Computed values

We ran AM05 on Pb6ZnSnSe3Te5 [Amm2, No. 38] (remark: doubtful: the cell and its end members may not have kept one structure) and found that its E_mix (ref. Pb6Sn2Se3Te5 and Pb6Zn2Se3Te5, both Amm2) is -2.016 meV atom⁻¹.